{"formula": "V-Mo compound VMo", "sg": "#221", "xc": "DFT (r2SCAN)", "shear modulus [GPa]": 65.7, "Young's modulus [GPa]": 180}
{"formula": "Li2CaO2 (lithium calcium oxide)", "sg": "#62", "xc": "DFT (r2SCAN)", "magnetic moment [μB/atom]": 0.00}
{"formula": "LiCa2Ge3", "sg": "Fmmm", "case": "(111) surface", "xc": "DFT (r2SCAN)", "adsorption energy of whole NH3 in r2SCAN [eV]": -0.90}
{"formula": "Rh-Ir-Ga compound RhIrGa2", "sg": "#123", "case": "(100) face, sites: 1", "xc": "RPA, on RPBE's structures", "adsorption energy of H in the RPA [eV]": -0.53, "adsorption energy of S in the RPA [eV]": -1.26, "adsorption energy of H less that of S in the RPA [eV]": 0.73}
{"formula": "Sr16AcBi8Sc7O48", "sg": "P-1", "xc": "hybrid DFT (HSE06)", "theoretical band gap [eV]": 3.51}
{"formula": "LaOS", "sg": "#64", "xc": "DFT (r2SCAN)", "formation energy [eV/atom]": -2.90}
{"formula": "Be3WN4 (beryllium tungsten nitride)", "sg": "#186", "xc": "r2SCAN+rVV10", "density [g/cm³]": 6.25, "energy above competing phases [meV/atom]": -4, "cohesive energy [eV/atom]": 5.92}
{"formula": "Ba2GaTaO6 (barium gallium tantalum oxide)", "sg": "#225", "case": "(110) face", "xc": "DFT (r2SCAN)", "ionization potential [eV]": 6.08}
{"formula": "K3TlSnS4 (potassium thallium tin sulfide)", "sg": "#218", "xc": "r2SCAN+rVV10", "volume [Å³/atom]": 30.1}
{"formula": "AgCuI2 (silver copper iodide)", "sg": "#122", "xc": "HSE06+D3", "formation energy [eV/atom]": -0.27}
{"formula": "MgSi4C4O", "sg": "P-3m1", "xc": "an optimally tuned hybrid", "theoretical band gap [eV]": 3.38}
{"formula": "Hf4TaN5 (hafnium tantalum nitride)", "sg": "#139", "xc": "DFT (r2SCAN)", "density [g/cm³]": 14.09, "energy above competing phases [meV/atom]": 104, "cohesive energy [eV/atom]": 7.48, "states at Fermi level [per eV per atom]": 0.30}
{"formula": "BaCdSe2 (barium cadmium selenide)", "sg": "#62", "xc": "r2SCAN+rVV10", "density [g/cm³]": 5.73, "energy above competing phases [meV/atom]": 22, "cohesive energy [eV/atom]": 3.80}
{"formula": "Y7V8O24 (yttrium vanadium oxide)", "sg": "#1", "xc": "DFT (r2SCAN)", "bulk modulus [GPa]": 196}
{"formula": "Ca-Sc-Pt compound CaSc2Pt3", "sg": "#123", "xc": "DFT (r2SCAN)", "theoretical band gap [eV]": 0.00}
{"formula": "Ga3TcN4 (gallium technetium nitride)", "sg": "#31", "case": "(120) face", "xc": "DFT (r2SCAN)", "work function [eV]": 4.93}
{"formula": "RuAl6", "sg": "Cmcm", "xc": "DFT (r2SCAN)", "density [g/cm³]": 4.03, "energy above competing phases [meV/atom]": 0, "cohesive energy [eV/atom]": 4.33, "states at Fermi level [per eV per atom]": 0.27}
{"formula": "zinc silicate phase IV", "xc": "hybrid DFT (HSE06)", "magnetic moment [μB/atom]": 0.00}
{"formula": "PbTa2S4 (lead tantalum sulfide)", "sg": "#26", "case": "(100) face", "xc": "DFT (r2SCAN)", "work function [eV]": 3.77}
{"formula": "CoAl3O6", "sg": "Ia-3", "case": "ion: Cu, by: interstitial, directions: 1", "xc": "HSE06 (on a learned potential's structures, which DFT didn't relax again where its forces were small, with any size correction from that potential's own relaxations, and in HSE06's lattice)", "migration barrier for interstitial Cu along the easiest path, by HSE06 [eV]": 1.61}
{"formula": "NaTaN2 (sodium tantalum nitride)", "sg": "#166", "case": "(10-14) face", "xc": "DFT (r2SCAN)", "surface energy [J/m2]": 0.92}
{"formula": "CaMo3Se4", "sg": "P-1", "case": "(001) surface", "xc": "DFT (r2SCAN)", "remark": "may be polar", "surface energy [J/m2]": 0.58}
{"formula": "Al16CrPb7S16Se16", "sg": "#3", "xc": "HSEsol", "theoretical band gap [eV]": 2.65}
{"formula": "CsP2RbS6", "sg": "#59", "xc": "DFT (r2SCAN)", "volume [Å³/atom]": 30.0}